Computed values

Task: estimate the r2SCAN+rVV10 result for EtSH adsorbed on hydroxylated monoclinic HfO2(-111), with 2.3 terminal OH, 2.3 bridging OH and 2.3 H2O per nm² (adsorbed without dissociation, 0.76/nm²).
Answer: shortest S-Hf bond length between adsorbate and surface 2.87 Å

Task: estimate the LAK on r2SCAN geometries result for an O atom (bonded to 3 In at 2.05 to 2.10 Å) in amorphous In-Ga-Zn oxide (In:Ga:Zn = 2:1:2) (defect-free, quenched sample 3) (remark: such values missed their lab check; a learned potential made the glass).
Answer: C_Q (e²qQ/h) of ¹⁷O 6.20 MHz

Task: estimate the r²SCAN result for SrTiO3 (space group Pm-3m) (cubic perovskite structure, in tension along [111], other stresses relaxed) (remark: in r2SCAN the structure is unstable, or nearly so, even before it's strained; run without spin, though a magnetic state lies lower at the highest stress).
Answer: lateral strain ε_lat parallel to [1-10] at 45% axial extension -5.3 %, lateral strain ε_lat parallel to [1-10] at 47.5% axial extension -5.4 %, lateral strain ε_lat parallel to [1-10] at 50% axial extension -5.6 %, lateral strain ε_lat parallel to [1-10] at 52.5% axial extension -5.8 % and lateral strain ε_lat parallel to [1-10] at 55% axial extension -6.0 %

Task: estimate the harmonic transition-state theory on r2SCAN+rVV10//rev-vdW-DF2 result for PtF6(ad) + H(ad) → PtF5(ad) + HF(ad) on PtSi(011) (Si termination, b < a < c) (remark: the same calculation in rev-vdW-DF2 missed its lab check on barriers; the path may rise further; only an estimate, as no saddle converged; further bonds break past the saddle).
Answer: log10 of the forward reaction rate per site in s⁻¹ at unit coverages and 200 °C 0.4, log10 of the forward reaction rate per site in s⁻¹ at unit coverages and 300 °C 2.6, log10 of the forward reaction rate per site in s⁻¹ at unit coverages and 400 °C 4.2 and log10(k_rev/s⁻¹) at 300 °C, per site at unit coverages 0.1

Task: estimate the RPBE//rev-vdW-DF2 result for the formation of CH2OH* and H* from CH3OH* on the Mo/N-terminated β-Mo2N(001) slab.
Answer: forward barrier Ea,fwd, referenced to the adsorbed reactant 1.05 eV and transition-state level on the energy profile, with the gas-phase reactant as zero 0.72 eV

Q: What does PBEsol + Boltzmann transport with a constant mean free path give for TiPdGe (space group Pnma, #62) (crystal structure from r2SCAN, cell edges b, a, c in order of increasing length) (remark: the same calculation in r2SCAN missed its lab check)?
A: The apparent charge-carrier density from the modulus of the mean Hall constant at 295 K is 0.180 ×10²² cm⁻³ and the μ_Hall/ℓ (T = 295 K, MFP ℓ in nm) is 2.76 cm² V⁻¹ s⁻¹.

Task: estimate the rev-vdW-DF2 result for Ti(cyclo[CCHCHCHCH]) adsorbed on Si/Ti-terminated C54-TiSi2(131) (axes a < b < c) (remark: this method missed its lab check).
Answer: E_f [reference phases: Ti(s), CH4(g), H2(g)] 4.01 eV

Q: What does B2GP-PLYP-D3(BJ)//ωB97X-D3(BJ) give for the dipolar dissociation (DD) channel e⁻ + AsFCl2 → F⁻ + [AsCl2]⁺ + e⁻ (gas phase) (remark: not checked against measurements)?
A: The reaction threshold energy from thermochemistry at 0 K is 9.73 eV.

Task: estimate the scalar-relativistic r2SCAN result for an isolated Ru⁰–La⁰ atom pair (lowest-energy electronic solution found, head-on encounter, energy as ECM) (remark: not checked against measurements).
Answer: classical turning point at 300 eV 0.964 Å, classical turning point at 1000 eV 0.715 Å and classical turning point at 3000 eV 0.519 Å

Q: What does LAK + Boltzmann transport give for O-covered PdSi(010) (MnP structure type), 14.6 O atoms nm⁻², random deposition followed by annealing (configurational average (2 samples), supercell area A = 137 Å²) (remark: the same calculation in r2SCAN missed its lab check on pure metals)?
A: The surface diffuseness 1 − p (0 = fully specular) is 0.835, the resistivity increase due to surface scattering times film thickness, per surface, for thick films, averaged over the direction of current flow is 18.91 μΩ cm nm, the (ρ − ρ_bulk)·d per surface of a thick film, current parallel to [100] is 13.60 μΩ cm nm and the (ρ − ρ_bulk)·d per surface of a thick film, current parallel to [001] is 24.23 μΩ cm nm.

Task: estimate the r²SCAN result for an N vacancy in the interfacial region of pseudomorphic Al0.5Ga0.5N on GaN(0001) (6.2 Å into GaN from interface 2, N-face GaN (000-1) / Al0.5Ga0.5N, 4-fold Ga coordination) (remark: one site in one model; one charge is only metastable; the same calculation in HSE06 missed its lab check).
Answer: Et − Ev (+3/+2), GaN -0.09 eV, Et − Ev (+3/+1), GaN -0.11 eV, Et − Ev (+2/+1), GaN -0.12 eV, Et − Ev (+1/0), GaN 2.45 eV and Et − Ev (0/-1), GaN 2.60 eV

Q: What does HSE06 give for a neighbouring pair of S vacancies in one S sublayer of free-standing monolayer 1T-PtS2 (remark: the defect holds the carrier little better than the perfect sheet does; such values missed their lab check)?
A: The (1-/2-) CTL above the VBM is 2.92 eV, the (1-/2-) CTL below the CBM is -0.23 eV and the ε(-1/-2) − E_vac is -4.10 eV.

Task: estimate the r2SCAN + T-matrix and Boltzmann transport result for W on Si's site in zinc-blende GeSi (space group F-43m) (ordered model, neutral, 2 unpaired electrons) (remark: this method missed its lab check; leaves out scattering by the defect's spin or reorientation; the real, disordered material conducts heat much less well).
Answer: lattice heat conductivity for 1 × 10¹⁷ defects per cubic centimetre at 300 K 126 W m⁻¹ K⁻¹, 300 K lattice thermal conductivity at a defect density of 1E18 cm-3 114 W m⁻¹ K⁻¹, lattice thermal conductivity κl (300 K, 1e19 defects/cm³) 78.9 W m⁻¹ K⁻¹, lattice thermal conductivity κL (300 K, 1e20 defects/cm³) 36.0 W m⁻¹ K⁻¹ and phonon thermal conductivity at 300 K and a defect density of 1 × 10²¹ cm⁻³ 12.2 W m⁻¹ K⁻¹

Q: What does ωB97M-V//ωB97X-D3(BJ) give for the gas-phase dissociation HfCpF3⁻ → HfF3 + Cp⁻ (remark: not checked against measurements; the ion is at best metastable; a dipole-bound anion wouldn't show in this basis)?
A: The energy of dissociation at 0 K is 2.50 eV.

Q: What does r2SCAN ΔSCF give for an In atom (with a share of the trapped electrons; neighbours O at 2.10, 2.12, 2.13 and 2.42 Å; nearest metal In at 2.67 Å; 2.7 Å from the defect) at interstitial H (charge -1; as a hydroxyl; nearest metals Zn at 2.5 Å, Ga at 2.6 Å, Zn at 2.6 Å, Zn at 2.6 Å and In at 2.7 Å) in amorphous 3:1:2 indium-gallium-zinc oxide (remark: not checked against measurements; a learned potential made the glass; it may ionize in a larger cell; metals trap two of the electrons, and in HSE06 such forms are almost never as stable as charge +1; includes a lasting rearrangement of the glass; without the cell's charged background, about 0.2 eV higher per unit of positive charge)?
A: The In 3d core-level shift (CLS) from the mean In binding energy in the pristine film is -0.10 eV.

Task: estimate the rev-vdW-DF2 result for CH2CH(CH2)O(a) → CH2CH(CH)O(a) + H(a) on the Mo(321) facet.
Answer: length of the breaking C-H bond in the transition state 1.58 Å, modulus of the imaginary harmonic frequency of the transition structure on a rigid slab 1125 1/cm, q_Bader(ads) at the TS -1.74 e and E_ZPE(TS) − E_ZPE(IS) -0.16 eV

Task: estimate the r2SCAN+rVV10 result for Gd-doped wurtzite Al0.75Sc0.25N with Gd on 2.08% of cation sites (cell and ions relaxed to zero stress, one Al35Sc12GdN48 SQS cell, single ferroelectric domain) (remark: not checked against measurements).
Answer: second-order elastic constant C11 322 GPa, second-order elastic constant C12 147 GPa, second-order elastic constant C13 129 GPa, second-order elastic constant C33 248 GPa and second-order elastic constant C44 101 GPa

Q: What does HSE06 (partly with r2SCAN force constants) + T-matrix and Boltzmann transport give for Sb on Al's site in wurtzite AlN (space group P63mc) (neutral, 1e20 defects/cm³, averaged over directions) (remark: the same calculation in r2SCAN missed its lab check)?
A: The κph at 300 K for a 20 nm phonon-boundary scattering length is 27.1 W m⁻¹ K⁻¹, the κph at 300 K for a 100 nm phonon-boundary scattering length is 51.7 W m⁻¹ K⁻¹ and the κph at 300 K for a 1000 nm phonon-boundary scattering length is 72.4 W m⁻¹ K⁻¹.

Q: What does r²SCAN give for an In atom (bonded to 6 O at 2.11 to 2.29 Å) in amorphous 2:2:1 indium-gallium-zinc oxide (defect-free, melt-quenched sample 7) (remark: such values missed their lab check, which had only other elements; a learned potential made the glass)?
A: The indium-115 quadrupolar coupling C_Q is -186 MHz and the electric-field-gradient (EFG) asymmetry η is 0.66.

Task: estimate the HSE06 ΔSCF on r2SCAN geometries result for an O atom (neighbours Zn at 1.95 Å (which has 4 O), In at 2.18 Å (6 O), In at 2.20 Å (4 O), In at 2.23 Å (5 O); 2.85 Å from the defect) at an O vacancy holding two H (charge 0; as two H on metals; the missing O was bonded to 2 In and 2 Zn; nearest metals Zn at 1.8 Å, In at 2.2 Å, In at 2.4 Å, Zn at 3.0 Å and Ga at 3.4 Å) in amorphous 1:1:2 indium-gallium-zinc oxide (remark: not checked against measurements; a learned potential made the glass).
Answer: O 1s core-level shift (CLS) from the mean O binding energy in the pristine film 0.35 eV

Task: estimate the rev-vdW-DF2 result for the reaction WO2Br2* → WOBr2* + O* on W(110) (remark: this method missed its lab check; a bond is so stretched that an adsorbate may be little more than its pieces; the barrier may be far too high, as the path may not begin at the reactant's lowest pose; no saddle, as the path falls straight to the products; further bonds break past the saddle).
Answer: energy of the highest point on the proposed path relative to the adsorbed reactant 0.52 eV

Task: estimate the r2SCAN ΔSCF result for a Ga atom (neighbours O at 1.80, 1.83 and 1.85 Å; H at 1.69 Å; nearest metal Ga at 3.11 Å; 1.69 Å from the defect) at an O vacancy holding one H (charge +1; as H on metal; the missing O was bonded to 2 In and 2 Ga; nearest metals Ga at 2.0 Å, In at 2.1 Å, Ga at 2.3 Å, In at 2.7 Å and Ga at 3.3 Å) in amorphous oxide of In and Ga in the atomic ratio 3:1 (remark: not checked against measurements; a learned potential made the glass; without the cell's charged background, about 0.2 eV higher per unit of positive charge).
Answer: Ga 2p core-level shift (CLS) from the mean Ga binding energy in the pristine film -0.10 eV

Q: What does r²SCAN give for the Σ33 (118)[1-10] symmetric tilt grain boundary in bcc Nb (remark: not checked against measurements)?
A: The interfacial work of separation is 4.13 J/m2.

Task: estimate the PBEsol result for a Cr-for-Al substitution in B2 NiAl (remark: not checked against measurements).
Answer: hydrostatic strain-induced shift in formation energy at ΔV/V = -1.5% 2 meV, hydrostatic strain-induced shift in formation energy at ΔV/V = +1.5% -2 meV, change in defect formation energy at -2% biaxial strain in the (001) plane -10 meV, change in defect formation energy at +2% biaxial strain in the (001) plane -8 meV, strain-induced shift in formation energy, uniaxial stress along [100], ε = -1% 0 meV and strain-induced shift in formation energy, uniaxial stress along [100], ε = +1% -1 meV